First-principles data

1. Fe-Pd-Pt compound FePdPt2 (P4/mmm), [110] axis strained uniaxially by +1.5%: N12 lowest ω_opt(Γ) (< 0 if imaginary) 96.48 1/cm